Calculated properties

[r2SCAN meta-GGA] Bi2S6O21 [P-1], neutral O vacancy, site 2i at 0.23 0.7 0.03, O-rich: unrelaxed formation energy E_f = 2.13 eV, net moment change = 0.0 μB
[r2SCAN meta-GGA] Ca2AuZn7 [P-4m2], neutral Ca vacancy, Ca-rich: unrelaxed formation energy E_f = 3.17 eV
[r2SCAN meta-GGA] praseodymium ruthenate (Pr₂Ru₂O₇) [Fd3̄m], neutral O monovacancy, 48f (0.42, 0.12, 0.12), under oxygen-rich growth conditions: unrelaxed formation energy E_f = 4.60 eV, change in the non-4f part of the net moment = 0.0 μB
[r2SCAN meta-GGA] Cu₅Sn₂S₇ [C2], neutral S monovacancy, 4c site (0.15, 0.23, 0.94), under S-rich conditions: unrelaxed formation energy E_f = 2.65 eV, net moment change = 0.0 μB
[r²SCAN+rVV10] HgZnTe₂ [I4̄2d], neutral Hg monovacancy, Hg-rich conditions: unrelaxed formation energy E_f = 2.06 eV, net moment change = 0.0 μB
[r2SCAN meta-GGA] wurtz-stannite Cu₂CdSiS₄, neutral Si monovacancy, Si-rich conditions: unrelaxed formation energy E_f = 5.09 eV
[r²SCAN+rVV10] Sb₁₆Se₃ [R3̄m], neutral Se monovacancy, 6c site (0, 0, 0.36), under Se-rich conditions (remark: ends as Sb on Se's site beside a vacancy of Sb): unrelaxed formation energy E_f = 2.02 eV
[r2SCAN meta-GGA] GaAl3As4 [P-43m], neutral As vacancy, As-rich: unrelaxed formation energy E_f = 4.68 eV, net moment change = 1 μB
[r2SCAN meta-GGA] Mg₂Rh₅GaB₂ [P4/mbm], neutral Rh monovacancy, Rh-rich chemical potentials, position 8j, (x, y, z) = (0.07, 0.22, 0.5): unrelaxed formation energy E_f = 2.50 eV, net moment change = 0.0 μB
[r²SCAN+rVV10] RbLaSiS₄ [Pnma], neutral Rb monovacancy, Rb-rich conditions: unrelaxed formation energy E_f = 4.67 eV
[r2SCAN meta-GGA] Sr3SiO5 [P4/ncc], neutral Sr vacancy, site 8f at 0.06 0.94 0.25, Sr-rich: unrelaxed formation energy E_f = 9.41 eV
[r2SCAN meta-GGA] Sr₂FeCrAsO₃ [P4/nmm], neutral Cr monovacancy, Cr-rich conditions: unrelaxed formation energy E_f = 7.40 eV
[r2SCAN meta-GGA] NdMg2Pd9 [P4/mmm], neutral Nd vacancy, Nd-rich: unrelaxed formation energy E_f = 4.98 eV, change in the non-4f part of the net moment = 0.0 μB
[r2SCAN meta-GGA] Pd₅SnP [P4/mmm], neutral P monovacancy, P-rich conditions: unrelaxed formation energy E_f = 2.23 eV, net moment change = 0.0 μB
[r2SCAN meta-GGA] La4Ga2O9 [P21/c], neutral O vacancy, site 4e at 0.07 0.75 0.88, O-rich: unrelaxed formation energy E_f = 5.39 eV, net moment change = 0.0 μB
[r2SCAN meta-GGA] MAX-phase Hf₂AlC, neutral C monovacancy, C-rich conditions: unrelaxed formation energy E_f = 3.69 eV